First-principles data

r2SCAN ΔSCF on HSE06 geometries run on Al2O3/cation-terminated In0.5Ga0.5As(001), Al atom (bonded to 4 O at 1.71 to 1.77 Å; 6.1 Å into the amorphous Al2O3 from the interface) in a stack (remark: atoms' shifts narrowly missed their lab check; one small model of the interface; the alloy is an ordered stand-in; the frozen core made Al's shifts 12% off in test molecules) finished: Al 2p CLS vs. mean BE inside a-Al2O3 = -0.51 eV
harmonic transition-state theory on RPBE//rev-vdW-DF2 run on the reaction CH3CH2CHC* → CH3CHCHC* + H* on Rh(211) finished: log10(k_1/s⁻¹), forward step, T = 200 °C = 10.7, log10(k_1/s⁻¹), forward step, T = 300 °C = 11.0, log10(k_1/s⁻¹), forward step, T = 400 °C = 11.2, log₁₀(k_−1/s⁻¹), reverse step, per site with θ = 1 for each reacting adsorbate, T = 300 °C = 7.3
transition-state theory on r2SCAN+rVV10 run on amorphous GeO2, reaction Ge-O + H2O → Ge-OH + H-O of one molecule with one Ge-O bond, at one 1.77 Å bond picked for a low transition state and for a low product, with the attacked Ge bonded to 4 O, and the leaving O to 2 Ge at an angle of 114° to the bond (remark: not checked against measurements; a learned potential made the glass; may be several orders of magnitude too high; no tunnelling or back reaction) finished: lg k at 25 °C (rate constant k in s⁻¹, reactant molecule already beside the bond) = 5.8, log₁₀ k_eff (effective rate per bond in s⁻¹, equilibrium with 1 bar gas, 25 °C) = 5.8
r2SCAN+rVV10//rev-vdW-DF2 run on reaction Ru(chd)(CO)2* → Ru(chd)(CO)* + CO* on Ru(10-15), chd: 1,3-cyclohexadiene (remark: the same calculation in rev-vdW-DF2 missed its lab check) finished: E_TS − E_IS, with the adsorbed reactant as initial state = 0.14 eV
rev-vdW-DF2 with HSE06 band edges run on zinc-blende GaSb (F-43m), interstitial Mg, with the pure elements as reservoirs (remark: an unsure finite-size correction; a lower state may be missing; not checked against measurements) finished: formation energy for E_F in the middle of the band gap = 1.14 eV, favored charge state for the Fermi level at the gap center = 2 e
hybrid DFT (HSE06) run on diamond (C), V_C–As_C pair, charge +1, spin 1, about D3d symmetry, nucleus: C with 4 C at 1.51 to 1.56 Å, 1.51 Å from the atom with the most spin, mean of 12 alike finished: smallest-magnitude principal value of the ¹³C hyperfine tensor = -0.85 MHz, intermediate-magnitude principal value of the ¹³C hyperfine tensor = -3.47 MHz, largest-magnitude principal component of the carbon-13 HFC tensor = -4.17 MHz, core-polarization correction to the ¹³C Fermi-contact hyperfine coupling = -0.76 MHz
CCSD(T)//ωB97X-D3(BJ) run on OH⁺ + MoO2(OH) + 2e⁻ fragmentation channel of gas-phase MoO2(OH)2 under electron impact (remark: not checked against measurements; some of this molecule's thresholds have a large triples correction) finished: E_th (thermochemical, 0 K) = 17.53 eV
harmonic transition-state theory on optB88-vdW//rev-vdW-DF2 run on the reaction C2H2* → 2 CH* on Cu(111) (remark: the same calculation in rev-vdW-DF2 missed its lab check on barriers; the saddle has no imaginary mode on a rigid slab) finished: log10(k_1/s⁻¹), forward step, T = 200 °C = -8.4, log10(k_1/s⁻¹), forward step, T = 300 °C = -4.7, log10(k_1/s⁻¹), forward step, T = 400 °C = -2.1, log₁₀(k_−1/s⁻¹), reverse step, per site with θ = 1 for each reacting adsorbate, T = 300 °C = 10.5, log₁₀ of the surface reaction probability per collision from the gas phase at 300 °C = -10.0
ωB97M-V//ωB97X-D3(BJ) run on gas-phase dissociation Te(NMe2)2⁺ → Te(NMe2)⁺ + NMe2 (remark: not checked against measurements; spin-contaminated) finished: D(0 K) = 2.12 eV
r2SCAN + T-matrix and Boltzmann transport run on zinc-blende Ge0.5Si0.5, H_i center, ordered model, charge -1, no free-carrier scattering, 1e20 defects/cm³ (remark: this method missed its lab check on dopants that give free carriers; the real, disordered material conducts heat much less well) finished: κ_L (300 K, massless defect, IFC perturbation only) = 81.6 W/(m·K)
DFT (r2SCAN) run on Y-doped wurtzite AlN with Y on 16.7% of cation sites, (0001) film at -1% biaxial strain, one quasi-random Al40Y8N48 cell (remark: the same calculation in HSE06 missed its lab check) finished: computed energy gap (counting any defect levels) = 3.94 eV
DFT-LDA run on bilayer of MoSSe (S-Mo-Se from the bottom) on MoSSe (Se-Mo-S from the bottom) midway between AbA BaB and AbA CbC stacking, sites lettered from the bottom, anions in capitals (remark: not checked against measurements) finished: energy difference ΔE with respect to the AbA BaB stacking order = 23.19 meV per unit cell, interlayer distance between facing atomic planes = 3.027 Å
a collision-limit estimate on PBE0-D3(BJ) run on gas-phase reaction ZnMe(OCH2CF3) → ZnMe + OCH2CF3 (remark: not checked against measurements) finished: log10(k∞,max/s⁻¹) at 200 °C = -22.4, log10(k∞,max/s⁻¹) at 300 °C = -15.3, log10(k∞,max/s⁻¹) at 400 °C = -10.3
DLPNO-CCSD(T)/CBS//B3LYP-D4 plus ωB97M-V/SMD solvation with no outer waters run on the aqueous equilibrium [WOF4(H2O)] + HF ⇌ [WF5(OH)] + H2O (remark: not checked against measurements, and ωB97M-V/SMD's mean absolute error on binding constants is 8.1 log units) finished: log10 equilibrium constant (25 °C) = -15.4
DFT (r2SCAN) run on amorphous oxide of Ga and Zn in the atomic ratio 2:1, O atom (bonded to 2 Ga and 1 Zn; 3.34 Å from the defect) at an O vacancy (charge 0; the missing O was bonded to 2 Ga and 1 Zn; nearest metals Ga at 1.5 Å, Ga at 1.7 Å, Zn at 2.2 Å, Ga at 3.2 Å and Ga at 3.3 Å) (remark: not checked against measurements; a learned potential made the glass; with the core hole its sign may differ) finished: O 1s XPS binding energy shift (initial-state approximation) referenced to the mean of all O sites in the defect-free film = -0.69 eV, initial-state contribution to the O 1s binding energy shift, referenced to the same atom with no defect present = -0.15 eV
hybrid DFT (HSE06) run on Al7BN8 (Cm), Ru on B's site, an ordered alloy, with the pure elements as reservoirs (remark: a hybrid suits this metal reservoir poorly; not checked against measurements) finished: formation energy for E_F in the middle of the band gap = 3.10 eV, favored charge state for the Fermi level at the gap center = 0.00 e, formation energy (charge +2, Fermi level at VBM) = 0.26 eV, formation energy (charge +1, Fermi level at VBM) = 0.87 eV, formation energy (charge 0, Fermi level at VBM) = 3.10 eV, formation energy (charge -1, Fermi level at VBM) = 5.90 eV